Calculated properties

ZrSeTe (space group P-6m2) / vdW-DF (remark: doubtful: so small a gap may close between the k-points) / calculated band gap 0.06 eV
tetragonal RbCuTiN2 (space group P-4m2), uniaxial strain ε = +3% along [100] / LDA / calculated band gap 0.50 eV
trigonal In3PSb2 (space group P3m1) / PBE / calculated band gap 0.00 eV
high quartz (SiO2), uniaxial strain ε = -2% along [11-20] / optB88-vdW / calculated band gap 6.20 eV [experiment: unstrained SiO2 (phase not stated): band gap = 9.0 eV (indirect)]